DFT results

Q: What does HSE06 on r2SCAN geometries give for 3C-SiC (space group F-43m) doped with 1.8×10²¹ cm⁻³ In occupying 3.7% of the C sites (periodically doped with neutral impurities, r2SCAN cell parameters from before doping, excluding SOC) (remark: not checked against measurements)?
A: The In character of the CBM is 7.3 % and the minority-spin CBM minus majority-spin CBM is 0.017 eV.

Task: estimate the HSE06 on r2SCAN geometries result for 4H-SiC (space group P6₃mc) in which In replaces 2.78% of the C atoms (1.3×10²¹ cm⁻³) (ordered neutral h-site dopants, 4 Si neighbors, undoped-host lattice (r2SCAN), site sym. 3m, w/o SOC) (remark: not checked against measurements; another form is close in energy, and other methods may prefer it).
Answer: In character of the CBM 6.7 % and minority-spin CBM minus majority-spin CBM 0.024 eV

Task: estimate the TASK on r2SCAN geometries result for 3C-SiC (F-43m) with In on 1.56% of the C sites (7.6×10²⁰ cm⁻³) (periodic array of neutral dopants, at the undoped r2SCAN lattice, no spin-orbit coupling) (remark: not checked against measurements).
Answer: In character of the CBM 2.1 % and minority-spin CBM minus majority-spin CBM 0.011 eV